First-principles data

According to effective-mass theory with HSE06 parameters and dopant level, Mg-doped GaP (1×10¹³ cm⁻³) under +0.6% strain has an E_B of 43.5 meV.
At the VASP (r2SCAN) level, Si with 3×10¹³ cm⁻³ Ga at +0.3% strain shows an E_B of 43.5 meV and a freeze-out temperature of 55.4 K.
At the VASP (r2SCAN) level, Ge-doped GaAs (2×10¹³ cm⁻³) under +0.315% strain shows an E_B of 28.0 meV, a ⟨r²⟩^(1/2) of 3.54 nm and a freeze-out temperature of 38.3 K.